Simulation summary

PET-OMat-S (machine-learned potential) predicts that CoPd2Ni3 (Amm2) (-2.4% biaxial strain in the (001) plane) has an E(ε) − E(0) of 9.817 meV atom⁻¹ and an avg. in-plane stress (+ = tension) of -5.620 GPa. PET-OMAD-S (machine-learned potential) predicts that cubic cesium lead trifluoride (Pm-3m, no. 221) (biaxially strained by -0.75% in the (001) plane) has an E(ε) − E(0) of 0.820 meV atom⁻¹ and an avg. in-plane stress (+ = tension) of -0.797 GPa. DFT (PBE) gives BaSrTi2O6 (P4/mmm) (+2.4% biaxial strain in the (100) plane) an E(ε) − E(0) of 13.11 meV atom⁻¹ and an avg. in-plane stress (+ = tension) of 6.816 GPa. PET-OMAD-S (machine-learned potential) gives zinc metastannate (R3c, no. 161) ((0001) in-plane biaxial strain of -3.6%, no out-of-plane cell relaxation) an E(ε) − E(0) of 44.63 meV atom⁻¹ and an avg. in-plane stress (+ = tension) of -19.12 GPa. r2SCAN+rVV10 gives ZrHf2SSe5 (P3m1) (+1% uniaxial strain along [0001]) an E(ε) − E(0) of 0.261 meV atom⁻¹ and a uniaxial tensile stress (negative in compression) of 0.329 GPa. MACE-MPA-0 (machine-learned potential) gives Cd3In2SiO8 (Cm, no. 8) ((100) in-plane biaxial strain of +2%, no out-of-plane cell relaxation) an E(ε) − E(0) of 7.524 meV atom⁻¹ and an avg. in-plane stress (+ = tension) of 4.217 GPa. r2SCAN meta-GGA gives scheelite-type calcium molybdate (I41/a, no. 88) (biaxially strained by -1.5% in the (001) plane) an E(ε) − E(0) of 3.449 meV atom⁻¹ and an avg. in-plane stress (+ = tension) of -2.929 GPa. PBE+D3(BJ) predicts that aluminium oxychloride (Pmmn, no. 59) (+1% [100] uniaxial strain) has an E(ε) − E(0) of 0.762 meV atom⁻¹ and a uniaxial tensile stress (negative in compression) of 1.753 GPa. r2SCAN+SOC gives scheelite-type silver pertechnetate (+3% [001] uniaxial strain) an E(ε) − E(0) of 1.017 meV atom⁻¹ and a uniaxial tensile stress (negative in compression) of 0.779 GPa. MACE-MPA-0 (machine-learned potential) predicts that Mg6ZnS7 (R-3m, no. 166) (uniaxial strain ∥ [0001]: +1.5%, transverse dimensions constant) has an E(ε) − E(0) of 1.699 meV atom⁻¹ and a uniaxial tensile stress (negative in compression) of 2.043 GPa. DFT (PBE) gives ZB indium(III) phosphide (uniaxial strain ∥ [110]: -1.5%, transverse dimensions constant) an E(ε) − E(0) of 2.037 meV atom⁻¹ and a uniaxial tensile stress (negative in compression) of -1.657 GPa. CHGNet 0.3.0 (machine-learned potential) gives Si2CGe (P3m1, no. 156) (+0.75% [1-100] uniaxial strain) an E(ε) − E(0) of 0.151 meV atom⁻¹ and a uniaxial tensile stress (negative in compression) of 0.571 GPa.